Q: What does hybrid DFT (HSE06) give for Cd1 Pb1 Se2 (P3m1) (2 GPa)?
A: The length of lattice vector a is 4.317 Å, the lattice parameter c is 23.88 Å, the mass density is 6.173 g/cm3, the average distance from each atom to its closest neighbor is 2.727 Å, the shortest Cd–neighbor distance in the first coordination shell is 2.614 Å and the maximum first-shell Cd–neighbour separation r_max is 2.686 Å.